DFT results

SnGe7SSe7 (Pm), neutral Ge self-interstitial (Ge(i)), cell size N_atoms = 32; r²SCAN+rVV10; calculated gap between filled and empty levels 0.000 eV